First-principles data

r2SCAN gives CaF6Zr in P42/m a net moment of 0.00 μB/atom.